DFT results

monoclinic ordered Cd0.25Zn0.75Te0.25Se0.75 (Pm) / HISS / computed Eg (direct): 2.158 eV
ZnSc2ZrN4 (I-4) / HSE06 hybrid DFT / computed Eg (direct): 3.954 eV
CsLuTe2 (R-3m) / HSE06 hybrid DFT / computed Eg (direct): 2.657 eV
Be3ZnSe4 (P-43m), +1.5% biaxial strain in the (110) plane / HSE06 hybrid DFT / computed Eg (direct): 3.508 eV
tetragonal ordered Hg0.5Mg0.5Se0.75Te0.25 (P-4m2) / DFT-LDA / computed Eg (direct): 0.187 eV
ferroelectric LiNbO3 (R3c), at 12 gigapascals / HSE06 hybrid DFT / computed Eg (direct): 5.328 eV; vs expt.: LiNbO3 (R3c) at ambient pressure: smallest direct gap 4.0 eV (single crystal, 298 K, direct transition)
tetragonal SrFe2S4 (I4/m), fixed BaFe2S4 cell / DFT (PBEsol) (remark: doubtful: the gap is so narrow that the bands may be crossed or inverted) / computed Eg (direct): 0.471 eV
tetragonal PbMoSe4 (I41/a) / DFT (PBEsol) (remark: doubtful: the gap is so narrow that the bands may be crossed or inverted) / computed Eg (direct): 0.266 eV